DFT results

[r²SCAN] Lu7HfW11SbO48 (space group P1): shear modulus = 42 GPa, Young's modulus = 110 GPa